Calculated properties

With r2SCAN+rVV10, we obtain for an N atom (bonded to 2 C, and to Al of the surface) of intact adsorbed pyridine on bare Al(111) (coverage 0.91 per nm²) a r(N-C) of 1.35 angstrom, an interatomic distance of the N-Al bond (adsorbate to substrate) of 2.08 angstrom and a height h above the top non-H atom of the adsorbate-free slab of 2.5 angstrom. With rev-vdW-DF2, we obtain for the reaction Ru(EtCp)(dmpd)(g) + 4 CH3CH2OH(g) → Ru(s) + 4 CH3CHO(g) + 7 C2H4(g) (dmpd: 2,4-dimethylpentadienyl) (remark: this method missed its lab check, putting depositions too far uphill) a reaction energy (electronic) of 5.88 eV, a reaction free energy ΔG(T = 200 °C, pi = 1 bar for each gas) of 0.17 eV, a reaction free energy ΔG(T = 300 °C, pi = 1 bar for each gas) of -0.86 eV and a reaction free energy ΔG(T = 400 °C, pi = 1 bar for each gas) of -1.88 eV. With rev-vdW-DF2 on r2SCAN+rVV10 geometries, we obtain for a single Ti atom on free-standing graphene with a divacancy co-doped by N and O alternating over its 4 rim sites (remark: the same calculation in r2SCAN+rVV10 missed its lab check) a maximum binding energy over all sites, relative to the free atom (positive = bound) of 5.15 eV, a saddle-point energy for passing through, measured from the free-atom limit of -4.79 eV, a most favourable site energy, adatom on the perfect sheet taken as zero of -3.39 eV and a saddle-point energy for permeation through the sheet, relative to an adatom on the pristine sheet of -3.02 eV. With HSE06 on r2SCAN+rVV10 geometries, we obtain for wurtzite AlN doped with 25% Sc on the cation sites (-2% biaxially strained (0001) film, disorder represented by a single Al36Sc12N48 SQS, concerted polarization flip through the flat-layered hexagonal structure) a computed band gap (at the transition state) of 2.85 eV. Calculations on an O atom (neighbours Ga at 1.84 Å (which has 4 O), Ga at 1.90 Å (5 O), Ga at 1.91 Å (3 O); 3.06 Å from the defect) at an O vacancy (charge 0; the missing O was bonded to 3 Ga; nearest metals Ga at 1.5 Å, Ga at 1.7 Å, Ga at 2.2 Å, Ga at 3.3 Å and Ga at 3.5 Å) in amorphous form of Ga2O3 with DFT-r2SCAN (remark: not checked against measurements; a learned potential made the glass; with the core hole its sign may differ) yield an initial-state contribution to the O 1s binding energy shift from the average over O atoms in the defect-free film of 0.09 eV and an O 1s binding energy shift in the initial-state approximation, relative to the same atom without the defect of -0.27 eV. With harmonic transition-state theory on RPBE//rev-vdW-DF2, we obtain for the loss of one B atom from adsorbed BBB to the Al/Ir-terminated IrAl(110) surface, leaving B2* and B* a log10 k_fwd (s⁻¹) at 200 °C of 1.4, a log10 k_fwd (s⁻¹) at 300 °C of 3.4, a log10 k_fwd (s⁻¹) at 400 °C of 4.9 and a lg(k_rev/s⁻¹) at 300 °C, site-normalised, unit coverages of 6.5. With DFT-PBEsol, we obtain for polar o-Hf0.5Zr0.5O2 with 12.5% of the cations replaced by Al and 3.12% of the O sites left vacant as compensation (cell and ions relaxed to zero stress, single Hf14Zr14Al4O62 SQS cell) (remark: not checked against measurements; a more distorted form of the stress-free polar phase is lower) a mean electronic dielectric constant of 5.09. With ωB97M-V//ωB97X-D3(BJ), we obtain for electron attachment to an isolated SbO2(OH) molecule with dissociation into neutral SbO2 and the OH⁻ anion (remark: not checked against measurements) a thermochemical threshold Eth(0 K) of 1.00 eV. Calculations on a Ga atom (bonded to 4 O at 1.81 to 1.88 Å) in amorphous Ga-Zn oxide (Ga:Zn = 5:1) (defect-free, quenched sample 2) with r2SCAN with semicore states (remark: such values missed their lab check; a learned potential made the glass) yield a ⁷¹Ga NMR quadrupolar coupling parameter C_Q of -18.5 MHz. Calculations on a vacant Si site near the SiO2/4H-SiC interface, SiO2 on both polar faces (site bound to 4 C in 4H-SiC, 6.4 Å from interface 2, where its (000-1) carbon face meets SiO2) with TASK (remark: one site in one model; shallow levels aren't counted; the defect moves or rebonds away from this site) yield an equilibrium defect charge at EF − EV = 0, referenced to the 4H-SiC valence band of 2 e and a stable charge state for EF at the 4H-SiC conduction band minimum of -4 e. With DFT-r2SCAN, we obtain for SnO2 (tetragonal, P42/mnm) with 3.12% Nb occupancy of the Sn site (8.6×10²⁰ cm⁻³) (periodic array of neutral dopants, at the undoped r2SCAN lattice, site symmetry mmm) (remark: not checked against measurements) a mean Nb nearest-neighbour bond length of 2.025 angstrom, a shortest Nb nearest-neighbor distance of 2.016 angstrom, a max. Nb NN distance of 2.029 angstrom, a shift of Nb away from its nominal lattice site of 0.00 angstrom, a total spin moment per impurity of 0.54 μ_B and an average bond length of the replaced host atom before doping of 2.064 angstrom. Calculations on the reaction AsCl2(NCO)(g) + e⁻ → AsCl(NCO)⁺(g) + Cl(g) + 2e⁻ with PBE0-D3(BJ)//ωB97X-D3(BJ) (remark: not checked against measurements) yield a thermochemical threshold Eth(0 K) of 11.55 eV. With PBE0-D3(BJ)//ωB97X-D3(BJ), we obtain for the gas-phase dissociative electron attachment e⁻ + GeCl2(PMe3) → GeCl(PMe3) + Cl⁻ (remark: not checked against measurements) a thermochemical threshold Eth(0 K) of 0.43 eV. Calculations on the reaction TaF2Cl3(g) + e⁻ → TaFCl3⁺(g) + F(g) + 2e⁻ with ωB97M-V//ωB97X-D3(BJ) (remark: not checked against measurements) yield a thermochemical threshold Eth(0 K) of 12.84 eV. Calculations on O on P's site in zinc-blende InP (space group F-43m) (charge -1, no free-carrier scattering, 1e20 defects/cm³) with r2SCAN + T-matrix and Boltzmann transport (remark: this method missed its lab check on dopants that give free carriers; the defect's scattering is probably a little low) yield a kL (T = 300 K, boundary scattering length 20 nm) of 3.73 W/m·K, a kL (T = 300 K, boundary scattering length 100 nm) of 8.31 W/m·K and a kL (T = 300 K, boundary scattering length 1000 nm) of 17.4 W/m·K. With HSE06 ΔSCF on r2SCAN+rVV10 geometries, we obtain for a C atom (in CH3Al; bonded to 3 H and Al) of the adsorbed product of the step O-H* + O-AlMe2* → (O)2AlMe* + CH4 (earlier: AlMe3 monomer binds at O-H and loses Me as CH4) on amorphous SiO2 with 4.1 OH per nm² (coverage 0.69 per nm²) (remark: its lab check passed, but had no case like this; one small patch, and a learned potential made the glass; the surface is metastable, as it has a lower form; the product may have lower forms) a C 1s core ionization energy (relative to the vacuum level of the surface with no adsorbate, calibrated using one experimental peak) of 290.19 eV.